Calculated properties

hybrid DFT (HSE06) gives interstitial Ir in α-Al2O3 (space group R-3c) (charge 0, spin 1/2, about C1 symmetry, nucleus: Al with 4 O at 1.76 to 2.01 Å and 1 Ir at 2.18 Å, 2.18 Å from the atom with the most spin) (remark: this charge is never the stable one; the isotropic part lacks core polarization) a ²⁷Al principal hyperfine constant Aii (smallest in magnitude) of -55.5 MHz, a principal ²⁷Al hyperfine coupling of second-largest magnitude of -55.8 MHz and a principal ²⁷Al hyperfine coupling of largest magnitude of -58.1 MHz.